DFT results

With PBEsol, we obtain for a neutral interstitial Cu atom ($\mathrm{Cu_{i}}$) in Zr$_{3}$Si$_{3}$N$_{8}$ (No. 146) (28-atom cell) a maximum change in position of a host atom of 0.273 angstrom.

With PBEsol, we obtain for a neutral Cu interstitial in GeS (R3m) (32-atom cell) a maximum change in position of a host atom of 0.328 angstrom.

With PBE, we obtain for a neutral O interstitial in LiBa3Ru2O9 (P63/mmc) (30-atom cell) (remark: not the ground state; doubtful) a maximum change in position of a host atom of 0.592 angstrom.

Calculations on a neutral native In interstitial ($\mathrm{In_{i}}$) in InAlO$_{3}$ (No. 160) (35-atom cell) with PBE yield a maximum change in position of a host atom of 2.387 angstrom.

Calculations on a neutral native Ca interstitial ($\mathrm{Ca_{i}}$) in ordered Ba$_{0.5}$Ca$_{0.5}$Ga$_{2}$P$_{2}$ (No. 164) (30-atom cell) with PBE yield a maximum change in position of a host atom of 0.284 angstrom.

Calculations on a neutral interstitial Li atom ($\mathrm{Li_{i}}$) in zinc monoselenide (ZnSe) (32-atom cell) with PBE yield a maximum change in position of a host atom of 0.073 angstrom.

Calculations on a neutral Li interstitial in In4Se3S (P3m1) (32-atom cell) with PBE+D3(BJ) yield a maximum change in position of a host atom of 0.222 angstrom.

With r2SCAN, we obtain for a neutral Pt-on-Fe antisite (PtFe) (site 3 of 6) in Fe$_{9}$CoPt$_{2}$ (No. 10) (24-atom cell) a maximum change in position of a host atom of 0.075 angstrom.